Compound	Space group	Functional	Density of states within about 0.2 eV of the Fermi level [states/eV per atom]
AgCu4Nb	F-43m, No. 216	MS1	0.419